Computed values

Crystal  Case  Functional  Remark  Result
pristine Si(100) with tilted dimers in a p(2×2) arrangement  reaction PH2(tBu) → PH(tBu)* + H* (PH2(tBu) = (tert-butyl)phosphine), supercell area of 1.18 nm²  rev-vdW-DF2//r²SCAN+rVV10  r2SCAN+rVV10 missed its lab check on barriers; a lower path may exist  reaction barrier from the adsorbed state 0.49 eV; energy of the transition state with respect to the separated reactants -1.11 eV
α-cristobalite SiO2(101) with 4.9 Si-H per nm²  etch step (*O)3SiH + HF(g) + H2O(g) → (*O)3SiF + H2(g) + H2O(g) (HF replacing H, with H2O as the proton's relay), in-plane cell area of 1.63 nm²  rev-vdW-DF2//r²SCAN+rVV10  r2SCAN+rVV10 missed its lab check on barriers  activation energy E_a with respect to the adsorbed reactant state 1.19 eV; energy of the transition state with respect to the infinitely separated reactants 0.44 eV; reverse activation barrier with respect to the adsorbed final state 2.03 eV